Calculated properties

strontium copper hydride SrCuH3 [Cmc2_1], at a pressure of 2.5 GPa
functional: r2SCAN meta-GGA
volume: 11.7 Å3/atom

Cu [Fm-3m], +2% uniaxial strain along [110]
functional: HSE06 hybrid DFT
DOS within ~0.2 eV of E_F: 0.225 states/eV per atom
mean magnitude of the group velocity on the Fermi surface: 14.50 10⁵ m/s

MgBiSbF12 [P1], +3% equibiaxial strain in (001)
functional: r2SCAN+D3(BJ)
maximum first-shell F–neighbour separation r_max: 2.071 Å
lattice strain perpendicular to the (001) planes: -1.919 %

cesium indium oxide CsInO2 [R-3m]
functional: MACE-MPA-0 (machine-learned potential)
elastic stiffness coefficient c44: 29.23 GPa
ν_VRH: 0.290
longitudinal wave speed c_L in a polycrystal: 4.467 km s⁻¹
transverse wave speed c_T in a polycrystalline solid: 2.428 km s⁻¹
elastic-constant Debye temperature T_D: 309.3 K

In4AlAs2Sb3 [Imm2]
functional: r2SCAN meta-GGA
volume: 31.2 Å3/atom

Te2P2Se [R-3m]
functional: r2SCAN+D3(BJ)
conduction-band effective mass: 0.08 m_0

gold strontium tin chloride Au2SrSnCl6 [R-3]
functional: rev-vdW-DF2
volume: 29.0 Å3/atom

KIrSe2 [R3m]
functional: HSE06 hybrid DFT
computed band gap E_g: 1.93 eV